We ran HSE06-D3(BJ)//r2SCAN+rVV10 with a ωB97M-V cluster correction on the etch step (*Si)3Si• + PF5(g) → (*Si)3SiF + PF4(g) (the dangling bond taking F from PF5) on Si(111) surface with each topmost Si atom bonded to one H atom (computational cell spanning 1.15 nm² in the surface plane) (remark: r2SCAN+rVV10 missed its lab check on barriers; semilocal DFT tends to lower or remove radicals' barriers) and found that its activation energy from the adsorbed state is 1.18 eV, its ΔETS vs. isolated reactants is 0.97 eV, its backward barrier from the surface-bound products is 1.44 eV and its overall energy barrier (largest increase from any state to a subsequent one, including desorption) is 1.18 eV.

When the reaction Ru(tmm)(CO)3 → Ru(tmm)(CO)2* + CO (Ru(tmm)(CO)3 = tricarbonyl(trimethylenemethane)ruthenium) on amorphous SiO2 with 4.1 OH per nm² (1.45 nm² cell) is calculated with r2SCAN+rVV10 (remark: this method missed its lab check on barriers; one patch of a glass that a learned potential made; the adsorbed and transition states count from slightly different forms of the surface; the saddle may be that of another motion; the slab has a lower form), the activation barrier from the adsorbed state is 1.89 eV.

We ran rev-vdW-DF2//r2SCAN+rVV10 on the etch step (*Ge)2(*SiH)GeF + HF(g) + H2O(g) → (*Ge)(*SiH)GeF2 + *GeH + H2O(g) (HF breaking the Ge-Ge back bond, with H2O as the proton's relay) on Si₀.₅Ge₀.₅(100) 2×1 with a single H bonded to each dimer atom (simulation cell with a 1.22 nm² cross-section parallel to the surface) (remark: r2SCAN+rVV10 missed its lab check on barriers; one random arrangement of the alloy) and found that its activation energy from the adsorbed state is 1.53 eV, its ΔETS (relative to the separated reactants) is 0.56 eV and its backward barrier from the adsorbed product state is 0.95 eV.